Simulation summary

HfSSe<sub>2</sub> (No. 11) by DFT-HSE06 => calculated E<sub>gap</sub> 1.07 eV
As<sub>2</sub>Ca<sub>4</sub>Te (No. 122) by G0W0 with spin-orbit coupling => calculated E<sub>gap</sub> 2.67 eV
La2HfO5 (Cmc21) by DFT-HSE06 => calculated E<sub>gap</sub> 4.89 eV
ordered AuCd<sub>0.5</sub>Zn<sub>0.5</sub> (No. 225) by DFT-HSE06 => calculated E<sub>gap</sub> 0.00 eV
Se<sub>7</sub>Sn<sub>3</sub> (No. 1) by r2SCAN+rVV10 => calculated E<sub>gap</sub> 0.37 eV
CoMnNaRbSe<sub>3</sub> (No. 12) by DFT-r2SCAN => calculated E<sub>gap</sub> 0.99 eV
Sr2Ga2Ta2O9 (P-3m1) by DFT-r2SCAN => calculated E<sub>gap</sub> 2.68 eV
GeO<sub>6</sub>SiZr (No. 149) by DFT-HSE06 => calculated E<sub>gap</sub> 5.27 eV
Y2PtP2S (#147) by r2SCAN+rVV10 => calculated E<sub>gap</sub> 0.00 eV
CuMgMnPtSe<sub>4</sub> (No. 115) by DFT-r2SCAN => calculated E<sub>gap</sub> 0.00 eV
Mn<sub>2</sub>NaP<sub>2</sub> (No. 164) by DFT-r2SCAN => calculated E<sub>gap</sub> 0.00 eV
Ag4CdFe2TiO8 (C2/m) by DFT-HSE06 => calculated E<sub>gap</sub> 2.43 eV